| Formula | System | Theory | Remark | BE(Zr 3d5/2) relative to E_vac of the surface prior to adsorption (single-line experimental calibration) [eV] |
|---|---|---|---|---|
| bare monoclinic ZrO2(-111) | surface Zr atom (bonded to 6 O, and to O of the adsorbate; 0.8 Å below the adsorbate-free surface's top heavy atom; one of 2 alike) beside intact adsorbed HCOOH, coverage 0.75 per nm² | r²SCAN ΔSCF on r²SCAN+rVV10 geometries | its lab check passed, but had no case like this; its calibration, in a metal, may not carry over; at best metastable, as a reacted form is lower; less sure for a transition metal in a compound | 186.65 |